Calculated properties

r²SCAN on r²SCAN+rVV10 geometries predicts that a surface Mo atom (bonded to O and 10 Mo, and to C of the adsorbate; 1.1 Å below the adsorbate-free surface's top heavy atom) beside intact adsorbed MeCHO on Mo(110), with half a layer of O in threefold hollows (2×1) (coverage 0.89 per nm²) has a ground-state partial charge on Mo from Bader analysis of 0.49 e and a net Bader charge of the core-ionized molybdenum atom, core-hole charge included of 0.05 e.